Calculated properties

Within r²SCAN, a Cl<sub>Br</sub> center in rubidium potassium palladium bromide (RbKPdBr<sub>4</sub>) in No. 47 (1 in 16) is found to have a calculated gap between filled and empty levels of 1.508 eV.
Within LDA+U, a Se<sub>O</sub> center in strontium nickel oxide (Sr<sub>4</sub>NiO<sub>6</sub>) in No. 167 (4.17% Se) is found to have a calculated gap between filled and empty levels of 0.945 eV.
Rh substituting for Ni in NiO in R-3m (1 in 14) was studied in DD-RSH-CAM, where its calculated gap between filled and empty levels equals 1.478 eV, its net spin moment of the cell equals 1 μB and its largest spin moment on one atom equals 1.761 μB.
Within LDA, a neutral V<sub>Si</sub> center (site 1 of 9) in Ge<sub>7</sub>Si<sub>9</sub> in No. 8 (48-atom cell) (remark: doubtful: the moment doesn't fit the electron count, so bands are partly filled on this k-mesh) is found to have a calculated gap between filled and empty levels of 0.000 eV.
A Mo<sub>Sn</sub> center in cubic SnO<sub>2</sub> in No. 205 (25% Mo) was studied in HSE06, where its calculated gap between filled and empty levels equals 1.401 eV, its net spin moment of the cell equals 2 μB and its largest spin moment on one atom equals 1.721 μB.
indium gallium arsenide (InGaAs<sub>2</sub>) in No. 146 was studied in r²SCAN, where its calculated gap between filled and empty levels equals 0.026 eV.
A Cl<sub>S</sub> center in a sheet of SrS<sub>2</sub>O<sub>6</sub> (12.5% Cl) was studied in WC, where its calculated gap between filled and empty levels equals 0.915 eV.
A neutral V<sub>B</sub> center (site 2 of 5) in InB<sub>5</sub>N<sub>4</sub>As<sub>2</sub> in No. 8 (36-atom cell) was studied in HSE06, where its calculated gap between filled and empty levels equals 0.000 eV.
A neutral Se<sub>Ge</sub> center (site 5 of 5) in SnGe<sub>5</sub>Se<sub>3</sub>Te<sub>3</sub> in No. 8 (36-atom cell) was studied in PBEsol, where its calculated gap between filled and empty levels equals 0.000 eV.
Ti substituting for Ga in chalcopyrite CuGaS2 in I-42d (6.25% Ti) was studied in PBEsol, where its calculated gap between filled and empty levels equals 0.144 eV.
Cu substituting for Zn in ZnMoO4 in P2/c (1 in 4) was studied in RS-DDH, where its calculated gap between filled and empty levels equals 2.971 eV, its net spin moment of the cell equals 1 μB and its largest spin moment on one atom equals 0.781 μB.
Within LDA, Ca2AlGeP in P21/m is found to have a calculated gap between filled and empty levels of 0.047 eV.
Within HSE06, niobium gallium carbide (Nb<sub>3</sub>Ga<sub>2</sub>C) in No. 213 is found to have a calculated gap between filled and empty levels of 0.000 eV.
Within HSE06, a B<sub>O</sub> center in magnesium zirconium oxide (MgZr<sub>3</sub>O) in No. 221 (1 in 8) is found to have a calculated gap between filled and empty levels of 0.000 eV.
A Mg<sub>Al</sub> center (next to 4 P) in Al<sub>3</sub>InP<sub>3</sub>Sb in No. 160 (1 in 12) was studied in HSE06, where its calculated gap between filled and empty levels equals 0.000 eV.
Within HSE06, a K<sub>Li</sub> center in lithium strontium copper oxide (LiSr<sub>2</sub>CuO<sub>4</sub>) in No. 123 (1 in 4) is found to have a calculated gap between filled and empty levels of 1.735 eV.
Within r2SCAN+D3(BJ)-ATM, Pd substituting for Sn in Cu2ZnSnSe4 in I-42m (1 in 4) is found to have a calculated gap between filled and empty levels of 0.000 eV.
A substitutional selenium impurity at the oxygen site (site 4 of 4) in UCu2P2O10 in C2/m, no. 12 (1/20 substitution) was studied in HSE06, where its calculated gap between filled and empty levels equals 1.937 eV, its net spin moment of the cell equals 0.000 μB and its largest spin moment on one atom equals 0.787 μB.
A neutral V<sub>Te</sub> center (site 2 of 2) in Y<sub>8</sub>CGe<sub>3</sub>Te<sub>4</sub> in No. 166 (32-atom cell) was studied in HSE06 (remark: doubtful: the moment doesn't fit the electron count, so bands are partly filled on this k-mesh), where its calculated gap between filled and empty levels equals 0.000 eV, its net spin moment of the cell equals 1 μB and its largest spin moment on one atom equals 0.035 μB.
Within PBEsol, an Au<sub>Cd</sub> center (site 1 of 7) in HgCd<sub>7</sub>Se<sub>7</sub>Te in No. 156 (1 in 21) is found to have a calculated gap between filled and empty levels of 0.000 eV.
A C<sub>N</sub> center (next to 3 Ta and 3 V) in tantalum niobium vanadium nitride (Ta<sub>2</sub>NbVN<sub>4</sub>) in No. 187 (1 in 16) was studied in WC, where its calculated gap between filled and empty levels equals 0.000 eV.
An Al<sub>Hg</sub> center (site 1 of 3) in cadmium mercury telluride (CdHgTe<sub>2</sub>) in No. 6 (1 in 6) was studied in LDA, where its calculated gap between filled and empty levels equals 0.000 eV.
A Si<sub>As</sub> center in NaH<sub>4</sub>AsO<sub>5</sub> in No. 11 (1 in 4) was studied in DD-RSH-CAM, where its calculated gap between filled and empty levels equals 7.336 eV, its net spin moment of the cell equals 1 μB and its largest spin moment on one atom equals 0.770 μB.
Within rVV10, an As<sub>S</sub> center in SiSSe in No. 12 (10% As) is found to have a calculated gap between filled and empty levels of 0.473 eV.